We ran r2SCAN on a free-standing 0.72 nm thick (10-10) film of Re [P63/mmc] (6 atomic layers, both faces Re-terminated and cut 0.80 Å above the next layer) (remark: not checked against measurements) and found that its excess energy over the bulk crystal (0 K) is 0.801 eV/atom and its excess energy per nominal surface area (0 K) is 3.13 J/m². We ran r2SCAN on a suspended 2.33 nm diameter [100]-oriented nanowire of nickel monoaluminide (NiAl) [Pm-3m] (104 atoms per repeat, as Al52Ni52) (remark: not checked against measurements) and found that its excess energy over the bulk crystal (0 K) is 0.283 eV/atom and its excess energy per nominal surface area (0 K) is 2.25 J/m². When a suspended 0.83 nm diameter [100]-oriented nanowire of OsAl [Pm-3m] (12 atoms per repeat, as Al6Os6) is calculated with RPBE on rescaled r2SCAN geometries (remark: not checked against measurements), the excess energy over the bulk crystal (0 K) is 1.024 eV/atom and the excess energy per nominal surface area (0 K) is 2.46 J/m². When a suspended 0.48 nm diameter [0001]-oriented nanowire of niobium disilicide (NbSi2) [P6_222] (8 atoms per repeat, as Nb3Si5) is calculated with RPBE on rescaled r2SCAN geometries (remark: not checked against measurements; partly reconstructed from the ideal cut), the excess energy over the bulk crystal (0 K, surplus atoms referred to Nb metal) is 1.362 eV/atom and the excess energy per nominal surface area (0 K, surplus atoms referred to Nb metal) is 1.75 J/m². We ran RPBE on rescaled r2SCAN geometries on a free-standing 1.48 nm thick (11-20) film of Pd2Al3 [P-3m1] (7 atomic layers) (remark: not checked against measurements) and found that its excess energy over the bulk crystal (0 K) is 0.166 eV/atom and its excess energy per nominal surface area (0 K) is 1.20 J/m². When a suspended 0.78 nm diameter [100]-oriented nanowire of trimolybdenum silicide (Mo3Si) [Pm-3n] (16 atoms per repeat, as Mo12Si4) is calculated with PBEsol on rescaled r2SCAN geometries (remark: not checked against measurements), the excess energy over the bulk crystal (0 K) is 1.526 eV/atom and the excess energy per nominal surface area (0 K) is 3.30 J/m². We ran RPBE on rescaled r2SCAN geometries on a free-standing 1.86 nm thick (110) film of CoSi [P213] (36 atomic layers, both faces Si-terminated and cut 0.58 Å above the next Co/Si layer) (remark: not checked against measurements) and found that its excess energy over the bulk crystal (0 K) is 0.133 eV/atom and its excess energy per nominal surface area (0 K) is 1.83 J/m². We ran PBEsol on rescaled r2SCAN geometries on an unsupported (110) film with a thickness of 0.83 nm, made of platinum dialuminide (PtAl2) [Fm-3m] (4 atomic layers) (remark: not checked against measurements) and found that its excess energy over the bulk crystal (0 K) is 0.386 eV/atom and its excess energy per nominal surface area (0 K) is 1.51 J/m².